First-principles data

Compound, Symmetry, System, Functional, Result
Pb8Zr7NbO24, "Pm-3m, No. 221", -, r2SCANh, magnetic moment per atom 0.0 μB per atom
K4ReO4, "C2/m, No. 12", -, r2SCAN, largest atom-resolved magnetic moment 0.38 μB; magnetisation μ0M 0.00 T; energetic preference for ferromagnetism over the lowest-lying alternative ordering -2 meV per magnetic atom
GeSi3, "P-4m2, No. 115", zinc at an interstitial site (Zn_i), r2SCAN, binding energy Eb of one inserted Zn atom -2.31 eV; voltage for inserting one zinc atom -1.15 V; excess volume of the cell with one added Zn atom over the pristine cell 10.8 Å³; change in total magnetization of the cell upon insertion of one Zn atom 0.00 μB
Ba4In2Te2Se5, "P4/mbm, No. 127", -, r2SCAN+rVV10, equilibrium crystal shape (ECS) elongation 1.27; equilibrium crystal shape (ECS) flatness 1; largest {hkl} Wulff area fraction 26 %; mean surface energy of the equilibrium morphology 0.61 J m⁻²; E_f of a 5 nm nanoparticle -1.573 eV/atom; Wulff crystal sphericity 0.96
WGe2, Pnma, (103) surface, r2SCAN, WF 4.6 eV
SrSb2O4, C2/m, (100) surface, r2SCAN+rVV10, electron affinity χ from a semilocal functional 2.11 eV; E_vac − E_VBM (semilocal DFT) 5.38 eV
CaZn2(PO4)2, "P-1, No. 2", silver at an interstitial site (Ag_i), r2SCAN, binding energy Eb of one inserted Ag atom -2.65 eV; excess volume of the cell with one added Ag atom over the pristine cell 7.3 Å³; change in total magnetization of the cell upon insertion of one Ag atom 0.00 μB
half-Heusler LiMgBi, "F-43m, No. 216", -, r2SCAN+rVV10, compression modulus 36 GPa